Calculated properties

LAK on r2SCAN geometries run on amorphous InGaZnO4 (cooled at 270 K/ps), H atom (of a hydroxyl; nearest O at 0.966 and 2.62 Å; its O has Zn at 2.05 Å (which has 4 O), In at 2.22 Å (5 O), In at 2.25 Å (6 O)) at interstitial H (charge +1; as a hydroxyl; nearest metals Zn at 2.5 Å, In at 2.8 Å, In at 2.8 Å, Ga at 3.0 Å and In at 3.1 Å) (remark: such values missed their lab check, which had only other elements; a learned potential made the glass) finished: quadrupole coupling C_Q of ²H = 0.302 MHz, field-gradient asymmetry η = 0.02
LAK on r2SCAN geometries run on a-InGaZnO (In:Ga:Zn = 2:1:1), H atom (neighbours In at 1.80 Å (which has 4 O); nearest O at 2.52 and 2.69 Å) at an O vacancy holding one H (charge +1; as H on metal; the missing O was bonded to 3 In and 1 Zn; nearest metals In at 1.9 Å, In at 2.5 Å, Zn at 2.6 Å, In at 2.7 Å and In at 3.3 Å) (remark: such values missed their lab check, which had only other elements; a learned potential made the glass; includes a lasting rearrangement of the glass) finished: quadrupole coupling C_Q of ²H = 0.045 MHz, field-gradient asymmetry η = 0.42